[HSE06-D3//r2SCAN+rVV10] NH3 adsorbed on α-quartz SiO2(10-10) with 7.6 vicinal silanols per nm², coverage 0.76 per nm², intact (remark: the same calculation in r2SCAN+rVV10 missed its lab check): adsorption energy (negative if bound) = -0.73 eV